We ran harmonic transition-state theory on optB88-vdW//rev-vdW-DF2 on the reaction RuCp2* + O* → Ru(cyclo[CCHCHCHCH])(Cp)* + OH* on Ru(0001) (remark: the same calculation in rev-vdW-DF2 missed its lab check on barriers) and found that its base-10 logarithm of the per-site forward rate constant in s⁻¹ at 200 °C and unit coverages is 4.6, its base-10 logarithm of the per-site forward rate constant in s⁻¹ at 300 °C and unit coverages is 5.9, its base-10 logarithm of the per-site forward rate constant in s⁻¹ at 400 °C and unit coverages is 6.9 and its lg(k<sub>rev</sub>/s⁻¹) at 300 °C, site-normalised, unit coverages is -8.9. We ran harmonic transition-state theory on r²SCAN+rVV10//rev-vdW-DF2 on decomposition of surface-bound CH<sub>3</sub>C(CH)OH to CH<sub>3</sub>C(C)OH* and H* on Ru/Si-terminated CsCl-type RuSi (110) (remark: the same calculation in rev-vdW-DF2 missed its lab check on barriers) and found that its log10(k<sub>1</sub>/s⁻¹), forward step, T = 200 °C is 11.1, its log10(k<sub>1</sub>/s⁻¹), forward step, T = 300 °C is 11.5, its log10(k<sub>1</sub>/s⁻¹), forward step, T = 400 °C is 11.7 and its lg(k<sub>rev</sub>/s⁻¹) at 300 °C, site-normalised, unit coverages is 9.6. When the elementary step CCN* → CN* + C* on CoAl(110) with mixed Al/Co termination is calculated with harmonic transition-state theory on r²SCAN+rVV10//rev-vdW-DF2 (remark: the same calculation in rev-vdW-DF2 missed its lab check on barriers; the slab's lower magnetic state isn't used), the log10(k<sub>1</sub>/s⁻¹), forward step, T = 200 °C is 1.0, the log10(k<sub>1</sub>/s⁻¹), forward step, T = 300 °C is 3.1, the log10(k<sub>1</sub>/s⁻¹), forward step, T = 400 °C is 4.5 and the lg(k<sub>rev</sub>/s⁻¹) at 300 °C, site-normalised, unit coverages is -3.6. When the formation of SiBr<sub>2</sub>* and an adsorbed iodine atom from SiBr<sub>2</sub>I* on silicon-terminated C49-type TiSi<sub>2</sub>(021) (Miller indices for a < c < b) is calculated with harmonic transition-state theory on rev-vdW-DF2 (remark: this method missed its lab check on barriers; the surface itself rearranges; a bond is so stretched that an adsorbate may be little more than its pieces; a lower path, on which other bonds change too, may exist; the barrier may be far too high, as the path may not begin at the reactant's lowest pose), the log10(k<sub>1</sub>/s⁻¹), forward step, T = 200 °C is 7.8, the log10(k<sub>1</sub>/s⁻¹), forward step, T = 300 °C is 8.8 and the log10(k<sub>1</sub>/s⁻¹), forward step, T = 400 °C is 9.4. We ran harmonic transition-state theory on rev-vdW-DF2 on the reaction Pt(acac)2* → Pt(acac)* + acac* on Si-terminated PtSi(011) (axes b < a < c) (acac: acetylacetonate) (remark: this method missed its lab check on barriers; DFT didn't follow the whole path) and found that its log10(k<sub>1</sub>/s⁻¹), forward step, T = 200 °C is 9.6, its log10(k<sub>1</sub>/s⁻¹), forward step, T = 300 °C is 9.9, its log10(k<sub>1</sub>/s⁻¹), forward step, T = 400 °C is 10.1, its lg(k<sub>rev</sub>/s⁻¹) at 300 °C, site-normalised, unit coverages is -17.9 and its log10 of the reaction probability per gas-surface collision at 300 °C is 0.0. We ran harmonic transition-state theory on RPBE//rev-vdW-DF2 on (CH3)2NNH2* → CH3N(CH2)NH2* + H* on Ir(111) and found that its log10(k<sub>1</sub>/s⁻¹), forward step, T = 200 °C is 7.5, its log10(k<sub>1</sub>/s⁻¹), forward step, T = 300 °C is 8.6, its log10(k<sub>1</sub>/s⁻¹), forward step, T = 400 °C is 9.3, its lg(k<sub>rev</sub>/s⁻¹) at 300 °C, site-normalised, unit coverages is 5.6 and its log10 of the reaction probability per gas-surface collision at 300 °C is -6.3. We ran harmonic transition-state theory on r²SCAN+rVV10//rev-vdW-DF2 on the reaction AlH2I* → AlH2* + I* on Al-terminated Al3Ta(110) (remark: the same calculation in rev-vdW-DF2 missed its lab check on barriers) and found that its log10(k<sub>1</sub>/s⁻¹), forward step, T = 200 °C is 6.9, its log10(k<sub>1</sub>/s⁻¹), forward step, T = 300 °C is 8.0, its log10(k<sub>1</sub>/s⁻¹), forward step, T = 400 °C is 8.7, its lg(k<sub>rev</sub>/s⁻¹) at 300 °C, site-normalised, unit coverages is 11.6 and its log10 of the reaction probability per gas-surface collision at 300 °C is 0.0. We ran harmonic transition-state theory on rev-vdW-DF2 on the reaction Ir(EtCp)(cod)* → Ir(cyclo[C(CHCH3)CHCHCHCH])(cod)* + H* on Si-terminated IrSi(011) (axes b < a < c) (cod: 1,5-cyclooctadiene) (remark: this method missed its lab check on barriers; the barrier may be too low, as DFT didn't follow the whole path; the barrier may be far too high, as the path may not begin at the reactant's lowest pose) and found that its log10(k<sub>1</sub>/s⁻¹), forward step, T = 200 °C is 3.6, its log10(k<sub>1</sub>/s⁻¹), forward step, T = 300 °C is 5.3, its log10(k<sub>1</sub>/s⁻¹), forward step, T = 400 °C is 6.4, its lg(k<sub>rev</sub>/s⁻¹) at 300 °C, site-normalised, unit coverages is -5.5 and its log10 of the reaction probability per gas-surface collision at 300 °C is -1.9. When the Langmuir–Hinshelwood step cyclo[CH(O)CHCHCHCH](a) + O(a) → cyclo[CCHCH(O)CHCH](a) + OH(a) over W(110) is calculated with harmonic transition-state theory on RPBE//rev-vdW-DF2, the base-10 logarithm of the per-site forward rate constant in s⁻¹ at 200 °C and unit coverages is -3.9, the base-10 logarithm of the per-site forward rate constant in s⁻¹ at 300 °C and unit coverages is -0.9, the base-10 logarithm of the per-site forward rate constant in s⁻¹ at 400 °C and unit coverages is 1.2 and the lg(k<sub>rev</sub>/s⁻¹) at 300 °C, site-normalised, unit coverages is 8.5. When SiClCH3* → CH3* + SiCl* on Si-terminated NbSi2(10-12) is calculated with harmonic transition-state theory on optB88-vdW//rev-vdW-DF2 (remark: the same calculation in rev-vdW-DF2 missed its lab check on barriers; the surface itself rearranges), the log10(k<sub>1</sub>/s⁻¹), forward step, T = 200 °C is 2.7, the log10(k<sub>1</sub>/s⁻¹), forward step, T = 300 °C is 4.4, the log10(k<sub>1</sub>/s⁻¹), forward step, T = 400 °C is 5.5 and the lg(k<sub>rev</sub>/s⁻¹) at 300 °C, site-normalised, unit coverages is 1.2. When the reaction AlH(CH3)2* → AlH(CH3)* + CH3* on Al-terminated θ-CuAl2(001) precovered with 15.7 Al per nm² (periodic surface cell of 1.46 square nanometres) is calculated with harmonic transition-state theory on RPBE//rev-vdW-DF2, the log10(k<sub>1</sub>/s⁻¹), forward step, T = 200 °C is 9.0, the log10(k<sub>1</sub>/s⁻¹), forward step, T = 300 °C is 9.5, the log10(k<sub>1</sub>/s⁻¹), forward step, T = 400 °C is 9.9, the lg(k<sub>rev</sub>/s⁻¹) at 300 °C, site-normalised, unit coverages is 5.7 and the log10 of the reaction probability per gas-surface collision at 300 °C is -2.0. We ran harmonic transition-state theory on rev-vdW-DF2 on the reaction Hf(N(CH3)2)2(NH3)* → Hf(N(CH3)2)(NH3)* + N(CH3)2* on Hf/N-terminated HfN(100) (remark: this method missed its lab check on barriers; the program warned about an electronic state) and found that its log10(k<sub>1</sub>/s⁻¹), forward step, T = 200 °C is -1.5, its log10(k<sub>1</sub>/s⁻¹), forward step, T = 300 °C is 1.0 and its log10(k<sub>1</sub>/s⁻¹), forward step, T = 400 °C is 2.8. We ran harmonic transition-state theory on RPBE//rev-vdW-DF2 on the reaction CH3CH* → CH2CH* + H* on Mo(111) and found that its log10(k<sub>1</sub>/s⁻¹), forward step, T = 200 °C is 9.3, its log10(k<sub>1</sub>/s⁻¹), forward step, T = 300 °C is 9.7, its log10(k<sub>1</sub>/s⁻¹), forward step, T = 400 °C is 10.1 and its lg(k<sub>rev</sub>/s⁻¹) at 300 °C, site-normalised, unit coverages is 7.1. When loss of one H atom from adsorbed TaH<sub>3</sub> to the surface, forming TaH<sub>2</sub>* and H*, on Si-terminated TaSi<sub>2</sub>(10-12) is calculated with harmonic transition-state theory on r²SCAN+rVV10//rev-vdW-DF2 (remark: the same calculation in rev-vdW-DF2 missed its lab check on barriers; the surface itself rearranges), the log10(k<sub>1</sub>/s⁻¹), forward step, T = 200 °C is 9.3, the log10(k<sub>1</sub>/s⁻¹), forward step, T = 300 °C is 10.0, the log10(k<sub>1</sub>/s⁻¹), forward step, T = 400 °C is 10.5 and the lg(k<sub>rev</sub>/s⁻¹) at 300 °C, site-normalised, unit coverages is 9.1. When the reaction AlCl3* + ScCl3* → AlCl4* + ScCl2* on the Al/Sc-terminated Al3Sc(111) surface is calculated with harmonic transition-state theory on rev-vdW-DF2 (remark: this method missed its lab check on barriers; only an estimate, as no saddle converged; further bonds break past the saddle), the base-10 logarithm of the per-site forward rate constant in s⁻¹ at 200 °C and unit coverages is -0.9, the base-10 logarithm of the per-site forward rate constant in s⁻¹ at 300 °C and unit coverages is 1.5 and the base-10 logarithm of the per-site forward rate constant in s⁻¹ at 400 °C and unit coverages is 3.3. We ran harmonic transition-state theory on RPBE//rev-vdW-DF2 on the surface reaction TiCpCl3(ads) + Al(CH<sub>3</sub>)<sub>2</sub>(ads) → TiCpCl2(ads) + Al(CH<sub>3</sub>)<sub>2</sub>Cl(ads) on Al-terminated γ-TiAl(110) (remark: may include the slab's own magnetism; only an estimate, as no saddle converged) and found that its base-10 logarithm of the per-site forward rate constant in s⁻¹ at 200 °C and unit coverages is 7.3, its base-10 logarithm of the per-site forward rate constant in s⁻¹ at 300 °C and unit coverages is 7.9, its base-10 logarithm of the per-site forward rate constant in s⁻¹ at 400 °C and unit coverages is 8.3 and its lg(k<sub>rev</sub>/s⁻¹) at 300 °C, site-normalised, unit coverages is 4.0.